First-principles data

1. α-thorium tetrachloride, at T = 300 K: r2SCAN+rVV10 frequency at which the normalised accumulated lattice thermal conductivity reaches 50% 29 1/cm, frequency at which the normalised accumulated lattice thermal conductivity reaches 90% 80 1/cm
2. manganese iron niobium oxide Mn₂FeNbO₆ (space group R3, no. 146): r2SCAN+U and HSE06 highest thickness-shear piezoelectric coupling K² 17.7 %, maximum clamped-film piezoelectric constant e31,f 1.75 C/m2, maximum piezoelectric energy-harvesting figure of merit (FOM) 11.3 GPa
3. Ag₅(AsO₄)F₂ (space group Amm2, no. 38), conduction-band electrons: HSE06+SOC S (300 K, doping 1e+18 cm⁻³) -363 μV/K, S (300 K, doping 1e+19 cm⁻³) -177 μV/K, S (300 K, doping 1e+20 cm⁻³) -52 μV/K
4. CdUO4 (space group Cmmm), at 600 K: r2SCAN median heat-carrier speed in the least thermally conductive direction 2.0 km s⁻¹, median lifetime of heat-carrying phonons along the direction of lowest thermal conductivity 5.0 ps
5. ordered In₀.₅Ga₁.₅O₃ (space group P1̄, no. 2): r2SCAN phonon free energy Fph(50 K) 70 meV per atom, phonon free energy Fph(100 K) 69 meV per atom, phonon free energy Fph(200 K) 60 meV per atom, phonon free energy Fph(298 K) 45 meV per atom, phonon free energy Fph(600 K) -37 meV per atom, phonon free energy Fph(1000 K) -201 meV per atom
6. tetragonal platinum(II) sulfide: r2SCAN mean coefficient of linear thermal expansion at 1300 K 5.1 ppm/°C
7. aluminum oxyfluoride (space group Pnma, no. 62), at T = 600 K: r2SCAN median mean free path of heat-carrying phonons 6.0 nm, median group velocity of heat-carrying phonons 3.9 km s⁻¹, thermal-conductivity-weighted median phonon lifetime 1.7 ps
8. Sr₃Sc(BO₃)₃ (space group R3̄, no. 148), conduction-band electrons: r2SCAN+SOC (remark: The electrons are so heavy that they may hop rather than move in bands, which the calculation assumes) max. power factor/τ (T = 300 K) 6.0 ×10¹⁰ W/(m K² s), max. power factor/τ (T = 600 K) 6.2 ×10¹⁰ W/(m K² s), max. power factor/τ (T = 900 K) 5.3 ×10¹⁰ W/(m K² s)